Simulation summary

amorphous SiO2 with 4.1 OH/nm², band of the antisymmetric Si-Cl stretch of Cl bonded to Si (mixed with the skeletal bend at Si bonded to three Cl and O; the lower in wavenumber of 2 such; one mode per cell) at the reacting site after the step O-H* + SiCl4 → O-SiCl3* + HCl, 1.5 nm² cell / r2SCAN+rVV10 (remark: one small patch, and a learned potential made the glass; the product may have lower forms) / average length of the stretching bonds 2.033 Å / Cartesian interatomic force constant along the bond 15.2 eV/Å²
otherwise H-passivated (110) surface of Si, band of the Si-H stretch of SiH2 bonded to Ge and Si (2 modes per cell) at the reacting site after the step Si2H6(g) → Si2H5* + H* (at two bonded surface atoms (bare Ge and bare Ge)), 1.3 nm² cell / r2SCAN+rVV10 (remark: the product may have lower forms) / average length of the stretching bonds 1.491 Å / Cartesian interatomic force constant along the bond 16.1 eV/Å²
bare Ru(0001), band of the C-H stretch of CH2 bonded to C and three Ru (the lower in wavenumber of 2 such; one mode per cell) at the reacting site before the step Et* + H* → C2H6 (earlier: C2H6 dissociates at a bond to H), 1.0 nm² cell / r2SCAN+rVV10 / average length of the stretching bonds 1.162 Å / Cartesian interatomic force constant along the bond 15.8 eV/Å²
hydroxylated monoclinic HfO2(-111), with 2.3 terminal OH and 2.3 bridging OH per nm², band of the Si-O stretch of O bonded to Hf and Si (one mode per cell) at the reacting site after the step O-H* + SiMe2(NMe2)2 → O-SiMe2(NMe2)* + HNMe2, 1.3 nm² cell / r2SCAN+rVV10 (remark: the product may have lower forms) / average length of the stretching bonds 1.625 Å / Cartesian interatomic force constant along the bond 25.8 eV/Å² / relative contribution of the named vibration to the band 69 %
amorphous Si3N4 with 4.3 F and 4.3 NH per nm², band of the N-H stretch of NH bonded to two Si (3 modes per cell), 1.2 nm² cell / r2SCAN+rVV10 (remark: one small patch, and a learned potential made the glass) / average length of the stretching bonds 1.011 Å / Cartesian interatomic force constant along the bond 42.6 eV/Å²
clean Mo(110), band of the S-C stretch of CH2 bonded to C and S (mixed with the skeletal bend at Mo bonded to 10 Mo and S; one mode per cell) at the reacting site after the step EtSH → SEt* + H* (EtSH dissociates at a bond to H), 1.1 nm² cell / rev-vdW-DF2 (remark: the product may have lower forms) / average length of the stretching bonds 1.862 Å
otherwise H-passivated (110) surface of Ge, band of the symmetric C-H stretch of CH3 bonded to Si (one mode per cell) at the reacting site after the step SiH3CH3(g) → SiH2CH3* + H* (at two bonded surface atoms (bare Ge and bare Ge)), 1.4 nm² cell / rev-vdW-DF2 (remark: the product may have lower forms) / average length of the stretching bonds 1.102 Å
clean AlN(10-10), band of the N-N stretch of NH bonded to Al and N (mixed with the skeletal bend at Al bonded to four N; one mode per cell) at the reacting site after the step N2H4(g) → N2H3* + H* (at two bonded surface atoms (bare Al and bare N)), 1.2 nm² cell / PBEsol (remark: the product may have lower forms) / average length of the stretching bonds 1.461 Å